Computed values

Q: What does PET-OMAD-S+D3(BJ) (machine-learned potential) give for B substituting for Ge (site 5 of 5) in GeC (P3m1) (1 in 15)?
A: The substitution energy is 0.86 eV.

Task: estimate the MACE-MPA-0 (machine-learned potential) result for In incorporated on the Ge sublattice (next to 2 Ni, 2 Pt and 6 Ti) in Ti₃Pt₂NiGe₃ (Imm2) (on 1 of 12 sublattice sites).
Answer: substitution energy 0.93 eV

Task: estimate the r²SCAN result for Se incorporated on the O sublattice (site 5 of 5) in YDS (Y₂Si₂O₇) (P2₁/m) (on 1 of 28 sublattice sites) (remark: doubtful: the cell isn't fully relaxed).
Answer: substitution energy 4.94 eV

Task: estimate the r²SCAN result for Te incorporated on the S sublattice (site 4 of 4) in MgPb₆S₇ (P1̄) (on 1 of 14 sublattice sites).
Answer: substitution energy 0.87 eV

Q: What does PET-OMat-S (machine-learned potential) give for Fe incorporated on the Nb sublattice in A15 triniobium aluminide (on 1 of 24 sublattice sites)?
A: The substitution energy is 0.32 eV.

Task: estimate the PET-OMAD-S (machine-learned potential) result for Li incorporated on the Mg sublattice in Ba₃MgO (Pm3̄m) (on 1 of 8 sublattice sites).
Answer: substitution energy 0.23 eV

Q: What does GGA-PBEsol give for Cd incorporated on the Ag sublattice in silver(I) nitrate (AgNO₃) (P2₁2₁2) (on 1 of 8 sublattice sites)?
A: The substitution energy is -0.34 eV.

Q: What does r²SCAN give for N incorporated on the C sublattice (next to 1 Si and 3 Ti) in Ti₂SiMoC₄ (P3m1) (on 1 of 16 sublattice sites)?
A: The substitution energy is -2.65 eV.

Q: What does r²SCAN+D3(BJ) give for a substitutional Mg impurity in alpha-elemental tin (Fd3̄m) (on 1 of 32 sublattice sites)?
A: The substitution energy is 0.86 eV.

Q: What does HSE give for Sn incorporated on the As sublattice (5-fold site) in Ba₂Ag₄SbAs₃ (C222) (on 1 of 9 sublattice sites) (remark: doubtful: it includes the strain energy of another functional's geometry)?
A: The substitution energy is 1.01 eV.

Q: What does HSE give for Y incorporated on the Ba sublattice in cubic perovskite BaNbO₃ (on 1 of 8 sublattice sites) (remark: doubtful)?
A: The substitution energy is 1.54 eV.

Q: What does MACE-MPA-0 (machine-learned potential) give for C substituting for P in V5P3 (P63/mcm) (1 in 12)?
A: The substitution energy is 2.32 eV.

Task: estimate the MACE-MPA-0 (machine-learned potential) result for I substituting for S (next to 2 Cu and 2 Pt) in Pt2CuS4 (P-1) (1 in 24).
Answer: substitution energy 0.50 eV

Task: estimate the LDA result for P incorporated on the Si sublattice (site 6 of 6) in Ge₄Si₃ (Imm2) (on 1 of 12 sublattice sites) (remark: doubtful: it includes the strain energy of another functional's geometry).
Answer: substitution energy 0.46 eV

Q: What does r²SCAN+SOC give for In substituting for Ga in YCoGa (P31m) (1 in 9) (remark: doubtful: it includes the strain energy of another functional's geometry)?
A: The substitution energy is 0.30 eV.

Q: What does HSE give for Y incorporated on the Sr sublattice in BaSr₂AlO₄F (I4/mcm) (on 1 of 8 sublattice sites)?
A: The substitution energy is 1.46 eV.

Task: estimate the r²SCAN result for As incorporated on the Si sublattice (site 6 of 6) in PdSi₃P₂ (P1) (on 1 of 18 sublattice sites).
Answer: substitution energy 1.05 eV

Task: estimate the HSE result for Na incorporated on the Mg sublattice in MgAuBiTe₃ (P2₁/m) (on 1 of 4 sublattice sites).
Answer: substitution energy -0.45 eV

Q: What does GGA-PBEsol give for Mo incorporated on the Nb sublattice in NbNi₅ (F4̄3m) (on 1 of 4 sublattice sites)?
A: The substitution energy is 1.23 eV.

Q: What does GGA-PBEsol give for Cu incorporated on the Co sublattice in Co₂HfSi₂ (I4/mmm) (on 1 of 10 sublattice sites)?
A: The substitution energy is 1.19 eV.

Task: estimate the GGA-PBEsol result for Zn incorporated on the Al sublattice in AgAl (Fd3̄m) (on 1 of 16 sublattice sites).
Answer: substitution energy 0.13 eV

Task: estimate the HSE result for Pd incorporated on the Pt sublattice in Pt₂In₃ (P3̄m1) (on 1 of 18 sublattice sites).
Answer: substitution energy 0.00 eV

Q: What does r²SCAN+SOC give for Sc incorporated on the Y sublattice in YPdZn (P31m) (on 1 of 9 sublattice sites) (remark: doubtful: it includes the strain energy of another functional's geometry)?
A: The substitution energy is 0.24 eV.

Task: estimate the r²SCAN result for Pt incorporated on the Ni sublattice in BaIrNiSi₂ (I4̄m2) (on 1 of 5 sublattice sites).
Answer: substitution energy -0.88 eV